Calculated properties

Compound	Symmetry	System	Method	Remark	Result
HfCr2Al5	C2/m	Nb substituting for Hf, 1 in 4	r²SCAN	-	a-axis length 5.646 angstrom; b-axis length 5.649 angstrom; cell length c 8.376 angstrom; ⟨dNN⟩ (dopant site, 12-fold coordination) 2.863 angstrom; relative change in volume per atom 4.283 %
AuCo4Ti	F-43m, cubic	-	r²SCAN	doubtful	a-axis length 6.727 angstrom; volumetric mass density 10.48 g/cm3; mean NN distance 2.505 angstrom; mean interatomic distance between titanium and its 16 nearest neighbouring atoms 2.819 angstrom